DFT results

At the r2SCAN level, tetragonal LaRhAuGa2 (space group P4/nmm, No. 129) shows a reflectivity (450 nm) of 51 %, a reflectivity (550 nm) of 57 %, a reflectivity (633 nm) of 55 % and a reflectivity (650 nm) of 55 %.

At the r2SCAN+rVV10 level, orthorhombic Ce2Pb3Bi3 (space group Pmmm, No. 47) shows a centroid of the occupied Pb 6p PDOS (E_F = 0) of -2.60 eV, a per-atom electron population of the occupied Bi(6s) states of 1.7, a centroid of the occupied Bi 6s PDOS (E_F = 0) of -10.93 eV, a per-atom electron population of the occupied Bi(6p) states of 3.2 and a centroid of the occupied Bi 6p PDOS (E_F = 0) of -2.63 eV.

At the r2SCAN level, BaIrZnAl2 (space group P4/mmm) shows a resistivity–mean free path product along the worst axis of 29.8 ×10⁻¹⁶ Ω m² and a charge-current spin polarization P_j of 15 %.

According to r2SCAN+rVV10, orthorhombic Pb2SnGeS5 (space group Cmc2_1, No. 36) has a plasma frequency ω_p of 0.44 eV, a Fermi-surface rms average of v_F of 2.21 ×10⁵ m/s, a ρλ of 662 ×10⁻¹⁶ Ω m², an ω_p,min of 0.34 eV, a maximum plasma energy ħω_p of 0.53 eV and a resistivity scaling figure of merit ρλ for the best axis of 477 ×10⁻¹⁶ Ω m².

At the r2SCAN level, orthorhombic Sc3HfIr2 (space group Pmc2_1, No. 26) shows a resistivity–mean free path product along the worst axis of 31.1 ×10⁻¹⁶ Ω m².

At the r2SCAN level, K2NiF4-type distrontium ruthenate shows a Bader partial charge averaged over Sr sites of 1.60 e, a Bader partial charge averaged over Ru sites of 1.82 e and a Bader partial charge averaged over O sites of -1.25 e.

At the r2SCAN+U level, cubic K4Mg3MnF12 (space group Im-3m, No. 229) shows a bulk modulus B_0 of 76 GPa.

According to r2SCAN, orthorhombic Li4Nd3Ge4 (space group Immm, No. 71) has a plasma frequency ω_p of 2.73 eV, a Fermi-surface rms average of v_F of 5.06 ×10⁵ m/s, a ρλ of 35.1 ×10⁻¹⁶ Ω m², an ω_p,min of 2.20 eV, a maximum plasma energy ħω_p of 3.38 eV and a resistivity scaling figure of merit ρλ for the best axis of 23.0 ×10⁻¹⁶ Ω m².

At the r2SCAN level, CrCoRuGa (space group F-43m) shows a plasma frequency ω_p of 0.39 eV, a Fermi-surface rms average of v_F of 1.25 ×10⁵ m/s and a ρλ of 449 ×10⁻¹⁶ Ω m².

At the r2SCAN level, monoclinic MgPd8Ga2 (space group C2/m, No. 12) shows an average interband dielectric loss factor ε″ over the 800–2500 nm band of 36.

At the r2SCAN+rVV10 level, tetragonal RbLi2PSe4 (space group I-42m, No. 121) shows a per-atom electron population of the occupied Rb(4p) states of 6.0, an occupied Rb 4p band center relative to the valence band maximum of -9.90 eV, a per-atom electron population of the occupied P(3p) states of 2.9, a per-atom electron population of the occupied Se(4p) states of 4.8 and an occupied Se 4p band center relative to the valence band maximum of -1.77 eV.

At the r2SCAN+rVV10 level, Sr5Au2Bi5 (space group C2/m) shows a resistivity–mean free path product along the worst axis of 103 ×10⁻¹⁶ Ω m².

At the r2SCAN level, hexagonal KScS2 (space group P6_3/mmc, No. 194) shows a conduction-band effective mass of 0.79 m₀.

At the r2SCAN level, hexagonal Ba4In5 (space group P6_3/mmc, No. 194) shows an average volume per atom of 36.8 A^3/atom.

According to r2SCAN, VFe6Al (space group P4/mmm) has a N_3d(E_F) of V in states/(eV·V atom) of 0.37, a N_3d(E_F) of Fe in states/(eV·Fe atom) of 0.50 and a N_3p(E_F) of Al in states/(eV·Al atom) of 0.22.

According to r2SCAN+rVV10 shifted to the HSE06 gap, triclinic SrAg2SiSe3S (space group P1, No. 1) has a static refractive index n(0) of 2.55, an ε_inf of 6.50, a refractive index at 589 nm of 2.76, a long-wavelength birefringence of 0.198, a birefringence (λ = 589 nm) of 0.274 and an E_onset (direct absorption, α = 1/μm) of 2.50 eV.

At the r2SCAN level, Ca2CoRu3Ge4 (space group P-4m2) shows an average Bader volume of Ca of 13.4 Å³, an average Bader volume of Co of 14.9 Å³, an average Bader volume of Ru of 19.7 Å³ and an average Bader volume of Ge of 18.8 Å³.

According to r2SCAN, cubic La2AgZn6 (space group Fm-3m, No. 225) has a first-neighbor distance r(Ag–Zn) of 2.63 Å and a first-neighbor distance r(La–Zn) of 3.22 Å.

At the r2SCAN+rVV10 level, monoclinic NaTl2InBr4 (space group P2/m, No. 10) shows an energy spacing of the two uppermost valence bands of 2.35 eV.

At the r2SCAN level, tetragonal Pd4CuIn3 (space group P4/mmm, No. 123) shows a g(E_F) of 0.31 per eV per atom.

At the r2SCAN level, tetragonal RbCd2GaO4 (space group I-42m, No. 121) shows a principal component of the electric field gradient at the gallium site of -1.30 ×10²¹ V/m², an asymmetry parameter of the electric field gradient at Ga of 0.00, a Ga quadrupolar coupling magnitude of 5.39 MHz, a highest zero-field quadrupole resonance frequency of the Ga nuclei of 2.70 MHz, a principal component of the electric field gradient at the oxygen site of -8.21 ×10²¹ V/m² and an asymmetry parameter of the electric field gradient at O of 0.13.

According to r2SCAN+rVV10 shifted to the HSE06 gap, CaBiCuSe3 (space group P21/m) has a principal refractive index at 589 nm (axis close to the bc-plane normal) of 3.46, a refractive index n along [010] at λ = 589 nm of 3.47 and a n (λ = 589 nm, E at 6° to c) of 3.68.

At the r2SCAN level, tetragonal La2Y2Sn2O (space group I4/mmm, No. 139) shows an E_form of -1.58 eV/atom.

According to r2SCAN, cubic ScCoSb (space group F-43m, No. 216) has a reflectivity (450 nm) of 42 %, a reflectivity (550 nm) of 39 %, a reflectivity (633 nm) of 40 % and a reflectivity (650 nm) of 39 %.